DFT results

| Formula | Space group | Method | Remark | Mixing enthalpy with respect to I4/mcm Ba$_3$GeO and I4/mcm Ba$_3$SiO [meV per atom] |
|---|---|---|---|---|
| Ba$_6$SiGeO$_2$ | I$\bar{4}$2m, tetragonal | GGA-PBEsol | doubtful: the cell and its end members may not have kept one structure | 0.048 |